Calculations on interstitial N at the coincidence interface of tetragonal MoSi2(110) with β-Si3N4(0001) (A = 0.53 nm² per solute, coincidence lattice of 3:1 surface meshes, azimuthal rotation 29.9°, Si3N4 strained by 3.1% and 2.8%) with r2SCAN (remark: not checked against measurements; an idealized interface, with no sites tried inside the Si3N4) yield a segregation energy at the most stable site, relative to an interstitial site in bulk MoSi2 (negative = favourable) of -3.78 eV.

With r2SCAN+rVV10, we obtain for interstitial N at the coincidence interface of tetragonal MoSi2(110) with two sheets of graphene (1 solute per 0.71 nm², 4:13 surface-cell coincidence, twist 13.9°, graphene strain 2.1% and 1.8%) (remark: not checked against measurements; an idealized interface, with no sites tried inside the graphene) a segregation energy at the most stable site, relative to an interstitial site in bulk MoSi2 (negative = favourable) of -4.49 eV.

With PBEsol, we obtain for interstitial hydrogen at the (112)/[1-10] symmetric tilt boundary in MoSi2 (C11b structure) (0.82 nm² per solute atom) (remark: not checked against measurements) a segregation energy at the most stable site, relative to an interstitial site in bulk MoSi2 (negative = favourable) of -0.97 eV.

Calculations on interstitial B at the coincidence interface of tetragonal MoSi2(110) with Si-terminated 3C-SiC(111) (one solute atom per 0.71 nm², matched at 4:9 surface cells, rotated by 0.1°, SiC strained by -2% and -2.3%) with r2SCAN (remark: not checked against measurements; an idealized interface, with no sites tried inside the SiC) yield a segregation energy at the most stable site, relative to an interstitial site in bulk MoSi2 (negative = favourable) of -1.87 eV.

With r2SCAN, we obtain for boron interstitial at the coincident-site interface joining the tetragonal polymorph of MoSi2(110) to the N-terminated TiN(111) face (most stable interstitial site, one solute atom per 0.71 nm², matched at 4:9 surface cells, rotated by 0.1°, TiN strained by 0.9% and 0.6%) (remark: not checked against measurements; an idealized interface, with no sites tried inside the TiN) a segregation energy from the MoSi2 lattice interior, interstitial reference site (negative = stable segregation) of -2.98 eV.

Calculations on interstitial B at the metastable form of the coincidence interface of tetragonal MoSi2(110) with O-terminated α-quartz SiO2(0001) (A = 1.59 nm² per solute, coincidence lattice of 9:7 surface meshes, azimuthal rotation 19°, SiO2 strained by 4.4% and 4%) with r2SCAN (remark: not checked against measurements; an idealized interface, with no sites tried inside the SiO2; the partner has distorted; the clean interface may be only metastable; the host has moments that may be an artifact) yield a segregation energy at the most stable site, relative to an interstitial site in bulk MoSi2 (negative = favourable) of -2.46 eV.